Calculated properties

Crystal, Symmetry, Method, Remark, Calculated electronic band gap [eV], measured
AgBi2Te4, C2/m, r2SCAN+rVV10, -, 0.0, -
C49 TiSi2, Cmcm, HSE06 hybrid DFT, -, 0.0, "band gap 0 eV (C49, metallic, no gap)"
Ba3Cu2Se2F4, I4/mmm, HSE06 hybrid DFT, -, 2.7, -
Rb2BeSiTe2Se2, C2/c, HSE06 hybrid DFT, -, 2.6, -
cubic BaSnO3, Pm-3m, DD-r2SCANH with spin-orbit coupling, -, 3.6, band gap 3.1 eV (perovskite)
Pr2Si2O7, P-1, HSE06 hybrid DFT, 4f levels left out, 6.4, -
Pr3AsO6, P21, r2SCAN meta-GGA, 4f levels left out, 3.8, -
Rb2As2P, Fmmm, HSE06 hybrid DFT, -, 1.0, -